Relaxed structures from a DFT study of these cases:
- an O vacancy with added NH near the interface of monoclinic HfO2(001) on amorphous SiO2
- an O vacancy near the interface of monoclinic HfO2(001) on amorphous SiO2

They can include metastable forms and reference structures, such as a clean host or a free molecule. Learned potentials proposed many of the starting structures, and made any amorphous part.

A periodic cell (HHf50NO177Si39, charge +2), relaxed in r2SCAN:
268
Lattice="11.4649 0 0 0.1224 11.5557 0 0 0 26.6217" pbc="T T T"
O 10.486 1.859 0.125
O 0.538 4.095 0.06
O 2.874 8.649 0.078
O 7.938 8.852 0.131
O 3.439 11.331 0.102
O 1.161 6.751 0.196
O 6.146 4.167 0.323
O 2.78 2.305 0.52
O 9.645 5.313 0.547
O 0.588 9.326 0.49
O 7.449 0.276 0.634
Hf 5.68 11.414 0.672
O 5.458 7.028 0.767
Hf 3.546 6.792 0.94
Hf 10.001 9.027 0.977
Hf 0.781 2.247 1.226
Hf 7.759 4.503 1.251
Hf 9.123 0.797 1.41
Hf 4.714 3.196 1.38
Hf 2.398 10.102 1.54
Hf 0.132 5.599 1.577
Hf 6.823 8.005 1.684
O 1.19 0.325 1.801
O 8.308 2.701 1.843
O 3.609 4.911 1.772
O 5.852 9.746 1.91
O 10.64 7.373 2.03
O 5.467 1.464 2.382
O 10.13 10.703 2.43
O 7.747 6.178 2.479
O 0.905 3.789 2.554
O 3.283 8.37 2.573
O 8.614 8.68 2.749
O 10.816 1.758 2.759
O 6.296 4.034 2.846
O 1.67 6.286 2.835
O 3.84 10.972 2.803
O 3.517 2.848 3.238
O 10.314 5.119 3.241
O 8.13 0.559 3.299
O 1.224 9.731 3.27
O 5.88 7.585 3.512
Hf 0.206 0.003 3.657
Hf 7.135 2.296 3.691
Hf 2.617 4.624 3.69
Hf 9.494 6.974 3.716
Hf 4.832 9.357 3.749
Hf 3.97 1.059 4.032
Hf 1.765 7.945 4.124
Hf 8.669 10.313 4.109
Hf 10.853 3.361 4.154
Hf 6.315 5.697 4.173
O 1.936 0.759 4.456
O 4.317 5.388 4.501
O 6.659 10.03 4.486
O 8.853 3.017 4.556
O 11.227 7.546 4.61
O 5.855 1.311 5.061
O 1.299 3.631 5.118
O 8.212 5.926 5.138
O 10.55 10.543 5.098
O 3.636 8.241 5.174
O 11.139 1.464 5.352
O 6.593 3.774 5.417
O 2.053 6.077 5.434
O 8.95 8.387 5.409
O 4.372 10.714 5.379
O 3.589 2.059 5.923
O 1.36 9.011 5.929
O 8.281 11.334 5.95
O 10.492 4.41 5.974
O 5.95 6.597 6.075
Hf 1.587 1.737 6.281
Hf 6.287 10.958 6.304
Hf 8.479 4.054 6.355
Hf 3.925 6.356 6.373
Hf 10.856 8.628 6.354
Hf 9.914 0.414 6.734
Hf 5.317 2.735 6.725
Hf 3.112 9.645 6.749
Hf 0.766 5.075 6.777
Hf 7.695 7.348 6.79
O 6.715 9.124 7.134
O 2.187 11.465 7.135
O 9.042 2.27 7.243
O 4.36 4.524 7.167
O 11.338 6.878 7.297
O 6.23 1.05 7.695
O 1.633 3.372 7.735
O 10.896 10.268 7.737
O 8.574 5.662 7.792
O 3.998 7.961 7.789
O 0.106 1.286 7.935
O 7.021 3.614 8.019
O 4.787 10.514 7.97
O 2.437 5.934 8.06
O 9.343 8.195 8.077
O 8.82 0.057 8.546
O 1.972 9.261 8.524
O 4.246 2.39 8.58
O 11.118 4.713 8.648
O 6.651 7.026 8.71
Hf 7.908 1.844 8.927
Hf 1.099 11.081 8.882
Hf 3.319 4.203 8.959
Hf 5.661 8.796 8.96
Hf 10.224 6.526 9.076
Hf 4.71 0.566 9.306
Hf 0.152 2.893 9.342
Hf 7.104 5.199 9.421
Hf 9.374 9.814 9.408
Hf 2.504 7.541 9.458
O 2.742 0.081 9.826
O 7.386 9.529 9.764
O 5.102 4.865 9.868
O 0.505 7.152 10.036
O 9.663 2.19 10.123
O 6.569 0.825 10.278
O 2.018 3.123 10.307
O 0.505 1.026 10.4
O 8.969 5.379 10.401
O 4.386 7.714 10.411
O 11.245 10.158 10.421
O 7.364 3.28 10.545
O 2.809 5.567 10.608
O 5.112 10.186 10.569
O 9.691 7.967 10.791
O 4.313 1.532 11.145
O 2.093 8.948 11.134
O 8.934 10.981 11.142
O 11.25 3.857 11.257
Hf 2.298 1.268 11.461
O 6.723 6.121 11.541
Hf 10.477 0.364 11.643
Hf 9.207 3.698 11.623
Hf 4.719 5.905 11.601
Hf 7.038 10.468 11.625
Hf 0.129 8.303 11.713
Hf 6.135 2.209 11.808
Hf 1.552 4.596 12.028
Hf 3.804 9.511 11.972
Hf 8.389 7.06 12.417
O 7.507 8.786 12.433
O 4.987 3.811 12.481
O 1.488 6.907 12.51
O 2.842 11.187 12.744
O 0.668 0.719 12.852
O 7.228 0.734 12.899
O 9.647 1.765 12.94
O 2.522 2.892 12.852
O 4.011 7.763 12.999
O 5.436 10.584 13.049
O 7.581 3.153 13.076
O 9.397 5.024 13.097
O 10.579 10.287 13.089
O 3.313 5.408 13.199
O 10.516 7.187 13.206
Si 2.735 6.879 13.547
Si 3.98 3.079 13.564
O 0.498 4.862 13.649
O 4.721 1.569 13.696
Si 8.208 1.8 13.706
Si 1.452 11.144 13.844
O 1.648 9.459 13.939
Si 10.622 5.677 13.968
Si 5.06 0.03 14.296
O 8.069 6.916 14.381
N 10.986 10.767 14.42
H 10.446 0.14 14.525
O 3.877 3.602 15.039
O 2.321 7.247 15.069
O 4.108 10.758 15.16
O 1.725 0.271 15.272
O 8.233 1.724 15.32
O 6.193 0.284 15.396
Si 1.583 8.645 15.397
O 8.928 9.13 15.499
O 10.451 5.473 15.559
O 11.482 8.485 15.717
Si 8.196 7.672 15.785
Si 10.396 9.679 15.787
Si 2.918 11.02 16.205
Si 6.895 1.442 16.267
O 6.013 2.8 16.375
O 6.742 7.886 16.412
Si 4.614 3.634 16.469
O 2.285 9.554 16.535
O 4.799 5.2 16.778
O 9.035 6.956 16.995
Si 10.271 5.917 17.111
O 10.48 10.497 17.165
O 3.272 0.291 17.469
O 3.567 2.951 17.471
O 0.146 6.662 17.633
O 4.532 7.755 17.634
O 7.177 0.85 17.731
Si 6.04 8.367 17.777
O 6.266 9.961 17.817
Si 4.194 6.184 17.923
O 2.615 5.971 18.073
O 10.027 4.72 18.212
Si 3.099 1.673 18.319
O 1.544 1.798 18.686
Si 7.088 11.072 18.668
Si 1.234 6.366 18.796
Si 10.212 10.599 18.793
O 8.604 10.603 19.05
O 6.617 7.768 19.181
O 10.818 0.386 19.284
O 4.966 5.723 19.261
O 4.096 1.595 19.559
O 10.905 9.365 19.584
Si 10.714 4.386 19.685
O 0.674 5.159 19.71
O 1.458 7.678 19.691
Si 0.411 1.492 19.806
O 6.128 11.332 19.942
O 10.995 2.827 19.968
Si 6.137 6.493 20.063
O 7.394 5.528 20.314
Si 0.785 8.943 20.411
O 1.884 10.142 20.401
Si 4.908 0.74 20.657
O 9.798 4.883 20.923
O 1.201 0.998 21.153
O 5.851 1.748 21.473
Si 8.329 5.049 21.548
O 5.468 6.864 21.5
Si 2.24 11.248 21.549
O 3.849 11.552 21.521
O 5.213 4.221 21.962
O 0.456 8.596 21.968
O 7.741 3.628 22.127
Si 6.242 3.028 22.35
Si 5.032 5.72 22.562
O 8.305 6.206 22.708
O 1.743 10.619 22.983
O 3.541 5.844 23.109
Si 0.738 9.368 23.369
O 6.045 2.485 23.877
O 6.001 5.822 23.857
Si 7.389 6.599 24.004
O 10.793 9.853 23.974
O 7.107 8.161 24.277
O 10.098 0.726 24.355
O 11.229 2.998 24.425
O 1.705 4.687 24.36
O 8.279 10.409 24.515
O 3.523 1.431 24.589
Si 3.217 5.177 24.556
O 1.327 8.414 24.55
O 10.707 5.515 24.769
Si 9.802 10.783 24.82
Si 4.805 2.432 24.889
O 4.135 3.891 24.945
Si 0.331 4.371 25.068
Si 11.078 1.63 25.219
O 8.133 6.02 25.334
Si 7.272 9.41 25.305
O 1.114 1.082 25.691
O 3.449 6.22 25.715
O 5.939 10.196 25.732
Si 9.678 6.22 25.787
Si 2.752 1.1 25.978
O 10.129 7.733 26.02
Si 1.376 8.229 26.157
O 5.217 1.833 26.367
O 9.964 10.785 26.446

A periodic cell (HHf50NO177Si39, charge +2), relaxed in r2SCAN:
268
Lattice="11.4649 0 0 0.1224 11.5557 0 0 0 26.6217" pbc="T T T"
O 10.492 1.849 0.131
O 0.536 4.084 0.064
O 2.889 8.634 0.093
O 7.95 8.841 0.13
O 3.449 11.324 0.1
O 1.163 6.744 0.196
O 6.182 4.152 0.32
O 2.801 2.299 0.522
O 9.656 5.315 0.535
O 0.604 9.323 0.501
O 7.463 0.27 0.643
Hf 5.695 11.408 0.678
O 5.469 7.02 0.785
Hf 3.556 6.783 0.967
Hf 10.018 9.02 0.981
Hf 0.796 2.24 1.223
Hf 7.788 4.495 1.256
Hf 9.141 0.785 1.416
Hf 4.743 3.186 1.367
Hf 2.421 10.1 1.545
Hf 0.149 5.592 1.574
Hf 6.846 7.996 1.685
O 1.211 0.319 1.8
O 3.644 4.895 1.776
O 8.337 2.694 1.851
O 5.885 9.74 1.917
O 10.662 7.366 2.03
O 5.499 1.463 2.378
O 10.158 10.697 2.443
O 7.774 6.174 2.48
O 0.935 3.786 2.551
O 3.316 8.374 2.586
O 10.84 1.754 2.756
O 6.328 4.032 2.848
O 1.713 6.288 2.813
O 8.64 8.678 2.753
O 3.877 10.975 2.792
O 3.554 2.844 3.238
O 10.337 5.112 3.236
O 8.157 0.553 3.309
O 1.256 9.731 3.277
O 5.915 7.585 3.52
Hf 0.235 0.002 3.659
Hf 7.17 2.296 3.692
Hf 2.653 4.619 3.681
Hf 9.526 6.973 3.717
Hf 4.869 9.358 3.748
Hf 4.006 1.057 4.029
Hf 10.886 3.356 4.149
Hf 1.8 7.942 4.125
Hf 8.707 10.308 4.12
Hf 6.353 5.695 4.173
O 1.971 0.765 4.442
O 4.354 5.39 4.495
O 6.699 10.027 4.495
O 8.887 3.007 4.564
O 11.26 7.55 4.605
O 5.895 1.308 5.066
O 1.333 3.628 5.108
O 8.25 5.924 5.136
O 10.59 10.539 5.116
O 3.678 8.239 5.18
O 11.169 1.459 5.342
O 6.634 3.775 5.416
O 2.089 6.077 5.415
O 8.988 8.389 5.409
O 4.409 10.716 5.372
O 3.631 2.056 5.923
O 1.402 9.002 5.931
O 10.528 4.411 5.96
O 8.323 11.336 5.969
O 5.993 6.601 6.078
Hf 1.624 1.738 6.265
Hf 6.327 10.963 6.303
Hf 8.52 4.054 6.354
Hf 3.967 6.361 6.36
Hf 10.895 8.635 6.356
Hf 5.36 2.735 6.722
Hf 3.157 9.645 6.747
Hf 9.959 0.414 6.75
Hf 0.804 5.077 6.759
Hf 7.736 7.356 6.788
O 4.412 4.526 7.15
O 6.768 9.134 7.141
O 2.217 11.456 7.107
O 9.102 2.278 7.269
O 11.368 6.874 7.276
O 6.294 1.053 7.709
O 1.674 3.378 7.716
O 8.617 5.672 7.78
O 4.061 7.96 7.799
O 10.948 10.267 7.766
O 0.153 1.296 7.901
O 7.071 3.619 8.018
O 2.485 5.932 8.031
O 4.841 10.522 7.961
O 9.39 8.216 8.082
O 2.025 9.261 8.512
O 8.897 0.068 8.597
O 4.307 2.401 8.573
O 11.142 4.712 8.616
O 6.719 7.047 8.719
Hf 7.951 1.847 8.938
Hf 3.378 4.214 8.939
Hf 1.155 11.086 8.866
Hf 5.738 8.817 8.968
Hf 10.25 6.526 9.052
Hf 4.781 0.572 9.305
Hf 0.194 2.905 9.304
Hf 7.154 5.208 9.417
Hf 2.591 7.538 9.43
Hf 9.451 9.813 9.464
O 2.807 0.12 9.76
O 7.458 9.569 9.789
O 5.155 4.882 9.856
O 0.561 7.125 9.983
O 9.701 2.144 10.194
O 6.644 0.829 10.305
O 0.553 1.039 10.324
O 2.046 3.155 10.263
O 9.014 5.383 10.386
O 4.466 7.735 10.424
O 7.416 3.295 10.549
O 11.339 10.17 10.512
O 2.879 5.573 10.587
O 5.174 10.205 10.565
O 9.749 7.97 10.768
O 4.376 1.561 11.121
O 2.174 8.88 11.073
O 11.276 3.864 11.226
O 9.044 10.942 11.263
Hf 2.354 1.326 11.386
O 6.771 6.134 11.537
Hf 10.509 0.529 11.623
Hf 4.766 5.906 11.604
Hf 0.215 8.249 11.635
Hf 9.231 3.715 11.65
Hf 7.097 10.5 11.662
Hf 6.185 2.224 11.827
Hf 3.858 9.477 11.943
Hf 1.57 4.612 11.997
O 1.527 6.838 12.434
Hf 8.412 7.07 12.437
O 5.055 3.868 12.466
O 7.537 8.803 12.453
O 2.761 11.126 12.569
O 0.771 0.943 12.738
O 2.588 2.947 12.791
O 7.273 0.745 12.926
O 9.68 1.866 12.964
O 4.01 7.754 13.023
O 5.425 10.629 13.044
O 7.605 3.161 13.1
O 9.419 5.068 13.094
O 3.343 5.398 13.212
O 10.559 7.216 13.188
O 11.002 10.699 13.395
Si 4.018 3.166 13.54
Si 2.724 6.861 13.539
O 4.771 1.645 13.644
O 0.513 4.858 13.627
Si 1.34 11.112 13.565
Si 8.243 1.808 13.755
O 1.575 9.395 13.76
Si 10.662 5.706 13.956
Si 5.03 0.104 14.27
O 8.026 6.903 14.376
N 10.236 11.038 14.612
H 10.552 0.329 14.971
O 3.887 3.614 15.036
O 2.147 7.234 15.002
O 3.938 10.96 15.035
O 1.398 0.109 15.095
Si 1.435 8.672 15.26
O 6.124 0.298 15.415
O 8.161 1.787 15.369
O 10.486 5.526 15.544
O 11.334 8.656 15.603
O 8.749 9.053 15.691
Si 8.067 7.577 15.832
Si 10.167 9.765 15.845
Si 2.698 11.043 16.048
Si 6.835 1.444 16.304
O 6.588 7.758 16.419
O 2.235 9.524 16.377
O 5.925 2.779 16.476
Si 4.535 3.631 16.509
O 4.715 5.192 16.84
O 8.864 6.774 17.008
Si 10.202 5.882 17.104
O 2.961 0.338 17.322
O 10.336 10.481 17.274
O 3.417 2.96 17.445
O 7.135 0.805 17.747
O 11.464 6.733 17.668
O 4.406 7.768 17.655
Si 5.933 8.338 17.77
O 6.224 9.924 17.785
Si 4.068 6.197 17.946
O 2.484 5.987 18.024
O 10.025 4.639 18.162
Si 2.929 1.664 18.258
O 1.407 1.83 18.722
Si 7.011 11.03 18.681
Si 1.128 6.401 18.786
Si 10.102 10.588 18.891
O 6.508 7.762 19.183
O 8.497 10.574 19.161
O 4.796 5.766 19.321
O 10.704 0.386 19.375
O 3.984 1.477 19.436
Si 10.655 4.38 19.673
O 0.6 5.179 19.702
O 1.397 7.7 19.686
O 10.818 9.366 19.681
Si 0.306 1.495 19.864
O 6.018 11.284 19.933
O 10.909 2.838 20.046
Si 6.022 6.501 20.075
O 7.27 5.512 20.287
Si 0.731 8.945 20.444
O 1.815 10.159 20.421
Si 4.809 0.731 20.599
O 9.703 4.931 20.855
O 1.124 1.007 21.195
O 5.74 1.804 21.348
O 3.654 0.033 21.529
Si 8.241 5.05 21.498
O 5.421 6.89 21.536
Si 2.175 11.263 21.568
O 5.159 4.247 21.982
O 0.455 8.567 22.002
O 7.679 3.615 22.068
Si 6.176 3.024 22.291
Si 4.999 5.742 22.596
O 8.244 6.198 22.667
O 1.708 10.623 23.007
O 3.513 5.865 23.155
Si 0.729 9.353 23.392
O 6.008 2.424 23.802
O 5.979 5.834 23.884
Si 7.379 6.599 23.992
O 10.779 9.82 23.999
O 7.114 8.163 24.272
O 10.114 0.707 24.358
O 11.204 2.994 24.432
O 1.724 4.624 24.38
O 8.276 10.416 24.529
O 3.514 1.419 24.584
Si 3.222 5.151 24.584
O 1.342 8.41 24.567
O 10.737 5.524 24.765
Si 9.802 10.773 24.832
Si 4.809 2.405 24.864
O 4.168 3.876 24.942
Si 0.332 4.357 25.071
Si 11.078 1.623 25.224
O 8.157 6.02 25.301
Si 7.276 9.403 25.309
O 1.119 1.091 25.701
O 5.943 10.184 25.744
O 3.446 6.176 25.758
Si 9.693 6.223 25.774
Si 2.76 1.094 25.981
O 10.142 7.734 26.022
Si 1.389 8.223 26.17
O 5.237 1.817 26.344
O 9.971 10.78 26.458

A periodic cell (HHf50NO177Si39, charge +1, net moment 1 μB), relaxed in r2SCAN:
268
Lattice="11.4649 0 0 0.1224 11.5557 0 0 0 26.6217" pbc="T T T"
O 0.542 4.096 0.039
O 10.489 1.858 0.094
O 2.888 8.653 0.089
O 7.942 8.858 0.113
O 3.45 11.334 0.084
O 1.172 6.749 0.195
O 6.144 4.171 0.295
O 2.784 2.309 0.5
O 9.654 5.309 0.534
O 0.594 9.327 0.501
O 7.454 0.275 0.607
Hf 5.683 11.419 0.663
O 5.461 7.025 0.756
Hf 3.55 6.79 0.947
Hf 10.002 9.033 0.967
Hf 0.781 2.249 1.206
Hf 7.755 4.508 1.228
Hf 9.124 0.805 1.389
Hf 4.72 3.198 1.365
Hf 2.409 10.112 1.541
Hf 0.135 5.598 1.57
Hf 6.826 8.008 1.671
O 1.195 0.331 1.772
O 8.306 2.706 1.806
O 3.614 4.907 1.753
O 5.856 9.749 1.888
O 10.637 7.372 2.003
O 5.472 1.463 2.353
O 10.129 10.709 2.393
O 0.912 3.788 2.534
O 7.751 6.181 2.456
O 3.293 8.371 2.567
O 10.814 1.764 2.728
O 8.617 8.685 2.726
O 6.297 4.039 2.819
O 1.683 6.288 2.812
O 3.853 10.979 2.785
O 3.535 2.857 3.224
O 10.329 5.13 3.23
O 8.136 0.571 3.278
O 1.239 9.745 3.258
O 5.891 7.592 3.496
Hf 0.209 0.013 3.637
Hf 7.138 2.307 3.675
Hf 2.622 4.627 3.682
Hf 9.496 6.982 3.702
Hf 4.839 9.362 3.742
Hf 3.974 1.065 4.022
Hf 10.855 3.366 4.139
Hf 1.775 7.948 4.113
Hf 8.666 10.319 4.087
Hf 6.32 5.7 4.161
O 1.936 0.787 4.415
O 8.852 3.044 4.509
O 4.322 5.396 4.479
O 6.658 10.037 4.464
O 11.231 7.562 4.567
O 5.862 1.32 5.035
O 10.543 10.56 5.038
O 1.305 3.643 5.095
O 8.218 5.935 5.113
O 3.649 8.249 5.159
O 11.141 1.475 5.32
O 6.593 3.782 5.391
O 2.061 6.088 5.409
O 8.951 8.393 5.384
O 4.377 10.727 5.356
O 3.594 2.059 5.909
O 1.365 9.004 5.903
O 8.278 11.315 5.934
O 10.495 4.397 5.958
O 5.957 6.596 6.059
Hf 1.587 1.748 6.264
Hf 8.477 4.065 6.337
Hf 10.856 8.636 6.328
Hf 6.283 10.963 6.298
Hf 3.929 6.356 6.365
Hf 9.906 0.431 6.697
Hf 5.319 2.741 6.717
Hf 3.113 9.652 6.732
Hf 0.77 5.084 6.764
Hf 7.698 7.355 6.782
O 4.363 4.525 7.146
O 6.715 9.13 7.117
O 2.176 11.467 7.063
O 8.982 2.254 7.157
O 11.325 6.881 7.248
O 10.879 10.291 7.629
O 6.215 1.05 7.668
O 1.645 3.375 7.709
O 8.575 5.665 7.768
O 4.007 7.959 7.769
O 0.103 1.306 7.905
O 7.014 3.631 7.997
O 2.443 5.928 8.027
O 4.78 10.517 7.953
O 9.348 8.203 8.057
O 8.834 0.088 8.548
O 1.988 9.281 8.486
O 4.264 2.405 8.579
O 11.143 4.736 8.617
O 6.666 7.04 8.696
Hf 1.089 11.102 8.836
Hf 7.899 1.873 8.901
Hf 3.316 4.205 8.957
Hf 5.654 8.801 8.956
Hf 10.236 6.536 9.067
Hf 4.686 0.566 9.309
Hf 0.149 2.916 9.329
Hf 7.103 5.21 9.417
Hf 2.51 7.548 9.431
Hf 9.368 9.834 9.363
O 7.374 9.555 9.748
O 2.705 0.148 9.77
O 5.1 4.877 9.85
O 9.643 2.383 9.928
O 0.526 7.134 9.96
O 11.238 10.159 10.186
O 6.578 0.823 10.258
O 2.02 3.134 10.301
O 0.468 1.034 10.408
O 8.966 5.395 10.387
O 4.416 7.698 10.391
O 7.337 3.285 10.535
O 2.812 5.577 10.597
O 5.083 10.186 10.553
O 9.706 7.958 10.783
O 2.123 8.867 11.077
O 4.304 1.497 11.161
O 11.252 3.874 11.24
O 8.99 10.893 11.225
Hf 2.263 1.26 11.508
O 6.724 6.116 11.528
Hf 9.213 3.675 11.588
Hf 4.715 5.916 11.594
Hf 7.04 10.46 11.611
Hf 10.616 0.195 11.687
Hf 0.168 8.278 11.705
Hf 6.128 2.196 11.795
Hf 1.555 4.597 12.02
Hf 3.789 9.487 11.978
Hf 8.409 7.053 12.381
O 7.487 8.767 12.412
O 5.003 3.806 12.47
O 1.494 6.877 12.534
O 2.695 11.082 12.614
O 11.479 10.132 12.657
O 9.621 1.711 12.807
O 2.538 2.909 12.842
O 7.205 0.705 12.885
O 0.666 0.868 12.941
O 4.013 7.726 13.003
O 5.411 10.588 13.02
O 7.591 3.124 13.06
O 9.381 5.019 13.071
O 3.318 5.385 13.2
O 10.525 7.171 13.197
Si 3.991 3.091 13.556
O 0.482 4.832 13.641
Si 2.737 6.854 13.581
O 4.708 1.565 13.699
Si 8.228 1.758 13.65
Si 1.206 10.975 13.74
Si 10.611 5.659 13.946
O 1.799 9.375 14.071
Si 5.059 0.024 14.281
O 8.12 6.96 14.371
N 11.081 10.968 14.925
O 3.914 3.609 15.036
H 10.627 0.359 15.117
O 2.34 7.154 15.129
O 4.121 10.745 15.141
O 1.697 0.159 15.17
O 8.251 1.691 15.276
O 6.208 0.253 15.374
O 10.434 5.443 15.544
Si 1.648 8.585 15.482
O 9.001 9.162 15.551
Si 8.25 7.701 15.777
O 11.532 8.495 15.804
Si 10.454 9.686 15.984
Si 2.888 10.975 16.14
Si 6.922 1.402 16.24
O 6.012 2.742 16.399
O 6.79 7.904 16.404
Si 4.619 3.595 16.478
O 2.355 9.505 16.616
O 4.83 5.151 16.823
O 9.067 6.961 16.994
Si 10.282 5.897 17.091
O 3.223 0.301 17.39
O 10.449 10.329 17.444
O 3.527 2.938 17.457
O 0.175 6.615 17.607
O 4.571 7.722 17.615
O 7.235 0.802 17.704
Si 6.068 8.357 17.763
O 6.276 9.952 17.827
Si 4.218 6.163 17.935
O 2.638 5.97 18.102
O 10.032 4.716 18.214
Si 3.033 1.644 18.272
O 1.475 1.743 18.659
Si 7.069 11.072 18.689
Si 1.242 6.364 18.792
Si 10.145 10.557 19.021
O 6.64 7.766 19.175
O 8.534 10.607 19.227
O 4.972 5.732 19.294
O 10.756 0.368 19.44
O 3.998 1.572 19.542
Si 10.718 4.393 19.688
O 0.676 5.171 19.723
O 1.425 7.702 19.66
Si 0.389 1.484 19.838
O 10.816 9.349 19.863
O 6.059 11.359 19.915
O 10.999 2.837 19.981
Si 6.152 6.508 20.071
O 7.405 5.537 20.319
O 1.858 10.143 20.441
Si 0.789 8.915 20.489
Si 4.851 0.763 20.638
O 9.803 4.887 20.929
O 1.217 1.024 21.175
O 5.801 1.794 21.419
O 3.715 0.005 21.547
O 5.494 6.895 21.511
Si 8.332 5.048 21.55
Si 2.229 11.259 21.574
O 5.212 4.256 21.955
O 0.576 8.501 22.043
O 7.732 3.624 22.11
Si 6.224 3.044 22.325
Si 5.037 5.75 22.566
O 8.309 6.197 22.717
O 1.733 10.636 23.011
O 3.544 5.879 23.106
Si 0.767 9.356 23.402
O 6.032 2.481 23.843
O 6.001 5.833 23.865
O 10.793 9.827 23.948
Si 7.393 6.604 24.009
O 10.124 0.713 24.32
O 1.702 4.708 24.34
O 7.117 8.168 24.264
O 11.245 2.994 24.401
Si 3.216 5.193 24.547
O 8.287 10.414 24.491
O 3.518 1.435 24.569
O 1.356 8.423 24.585
O 10.699 5.507 24.752
Si 9.814 10.775 24.795
Si 4.799 2.437 24.867
O 4.131 3.897 24.907
Si 0.333 4.372 25.05
Si 11.089 1.624 25.194
O 8.133 6.026 25.34
Si 7.279 9.421 25.291
O 1.121 1.077 25.67
O 3.452 6.221 25.715
O 5.944 10.206 25.709
Si 9.685 6.222 25.78
Si 2.758 1.101 25.964
O 10.137 7.734 26.002
Si 1.389 8.231 26.183
O 5.218 1.839 26.34
O 9.978 10.78 26.416
